When Li2GeTeO6 (R3) (temperature: 300, grain: 20) is calculated with Boltzmann equation in PET-MAD, on a structure that the potential relaxed and DFT didn't, the κl,avg (grain size 20 nm, 300 K, MLIP-BTE) is 5.33 W/(m K).
We ran Boltzmann equation in PET-MAD, on a structure that the potential relaxed and DFT didn't on yttrium oxytelluride (Y2O2Te) (I4/mmm, #139) (temperature: 300, grain: 20) and found that its κl,avg (grain size 20 nm, 300 K, MLIP-BTE) is 5.20 W/(m K).
We ran Boltzmann equation in PET-MAD, on a structure that the potential relaxed and DFT didn't on Ga4N4OZn (R3m, #160) (temperature: 300, grain: 20) and found that its κl,avg (grain size 20 nm, 300 K, MLIP-BTE) is 12.35 W/(m K).
We ran Boltzmann equation in PET-MAD, on a structure that the potential relaxed and DFT didn't on quicklime (CaO) (P63/mmc, #194) (temperature: 300, grain: 20) and found that its κl,avg (grain size 20 nm, 300 K, MLIP-BTE) is 11.33 W/(m K).
We ran Boltzmann equation in PET-MAD, on a structure that the potential relaxed and DFT didn't on silicon carbide (SiC) (F-43m, #216) (temperature: 300, grain: 20) and found that its κl,avg (grain size 20 nm, 300 K, MLIP-BTE) is 36.16 W/(m K).
When SeSi2Zn (R3m, #160) (temperature: 300, grain: 20) is calculated with Boltzmann equation in PET-MAD, on a structure that the potential relaxed and DFT didn't, the κl,avg (grain size 20 nm, 300 K, MLIP-BTE) is 4.85 W/(m K).
We ran Boltzmann equation in PET-MAD, on a structure that the potential relaxed and DFT didn't on magnesium sulfide (MgS) (F-43m, #216) (temperature: 300, grain: 20) and found that its κl,avg (grain size 20 nm, 300 K, MLIP-BTE) is 10.73 W/(m K).
We ran Boltzmann equation in PET-MAD, on a structure that the potential relaxed and DFT didn't on yttrium borate (YBO3) (C2/c, #15) (temperature: 300, grain: 20) and found that its κl,avg (grain size 20 nm, 300 K, MLIP-BTE) is 2.41 W/(m K).
When ordered Mg0.25Zn0.75O (P-4m2, #115) (temperature: 300, grain: 20) is calculated with Boltzmann equation in PET-MAD, on a structure that the potential relaxed and DFT didn't, the κl,avg (grain size 20 nm, 300 K, MLIP-BTE) is 8.50 W/(m K).
We ran Boltzmann equation in PET-MAD, on a structure that the potential relaxed and DFT didn't on Al2La2O7Sr (I4/mmm, #139) (temperature: 300, grain: 20) and found that its κl,avg (grain size 20 nm, 300 K, MLIP-BTE) is 4.87 W/(m K).
When ZnIn2GeN4 (I-42m) (temperature: 300, grain: 20) is calculated with Boltzmann equation in PET-MAD, on a structure that the potential relaxed and DFT didn't, the κl,avg (grain size 20 nm, 300 K, MLIP-BTE) is 6.36 W/(m K).
We ran Boltzmann equation in PET-MAD, on a structure that the potential relaxed and DFT didn't on BeSc2S4 (Fd-3m) (temperature: 300, grain: 20) and found that its κl,avg (grain size 20 nm, 300 K, MLIP-BTE) is 3.88 W/(m K).